DFT results

Q: What does DFT-r2SCAN give for V5WMo6 (space group No. 71)?
A: The unscreened plasma energy of free electrons is 7.35 eV, the least unscreened plasma energy over polarisations is 7.12 eV, the lowest plasmon is 11.14 eV, the plasmonic quality −ε1/ε2 at 633 nm is 0.05, the sunlight absorbed by an opaque piece is 34 % and the daylight through a 10 nm film is 15 %.

Task: estimate the r2SCAN+rVV10 result for C2H6AlBr3Te (space group No. 57).
Answer: theoretical least direct gap with spin-orbit coupling 4.03 eV

Q: What does DFT-r2SCAN give for La3NpP2N8 (space group P-3m1)?
A: The sizes of spin moments (with spin-orbit coupling, Np) is 1.72 μB.

Task: estimate the DFT-r2SCAN result for HfAu8 (space group I4/mmm).
Answer: states at Fermi level with spin-orbit coupling 0.41 per eV per atom

Q: What does r2SCAN+rVV10 give for InTi3S6 (space group No. 164)?
A: The volume is 19.7 Å³ per atom.

Task: estimate the DFT-r2SCAN result for Ag5SbO4 (space group No. 12).
Answer: absorption of a small sphere in water (400 to 700 nm) 15 μm²/μm³ and absorption of a small sphere in water (700 to 1350 nm) 14 μm²/μm³

Task: estimate the DFT-r2SCAN result for Sc8C3N (space group No. 166).
Answer: unscreened plasma energy of free electrons 2.29 eV, least unscreened plasma energy over polarisations 1.12 eV, lowest plasmon 12.63 eV, sunlight absorbed by an opaque piece 59 %, daylight through a 10 nm film 51 % and width of hyperbolic range 0.00 eV

Task: estimate the DFT-r2SCAN result for SrPdZn2Ge (space group No. 44).
Answer: theoretical band gap 0.00 eV

Q: What does r2SCAN+U give for Fe7Ti5O18 (space group No. 1)?
A: The elastic constant (C44) is 73.3 GPa, the elastic constant (C55) is 59.5 GPa, the elastic constant (C66) is 80.6 GPa, the elastic constant (C14) is 5.4 GPa, the elastic constant (C15) is 5.9 GPa and the elastic constant (C16) is 11.5 GPa.

Task: estimate the DFT-r2SCAN result for Ba2Y(CO3)2F3 (space group No. 60).
Answer: bulk modulus 75 GPa

Q: What does DFT-r2SCAN give for Y5Ir19Si12 (space group P-62m)?
A: The mean Bader charge (Y) is 1.83 e, the mean Bader charge (Ir) is -1.35 e and the mean Bader charge (Si) is 1.38 e.

Q: What does r2SCAN+U give for K2NaNpF6 (space group P21/c)?
A: The volume is 17.4 Å³ per atom.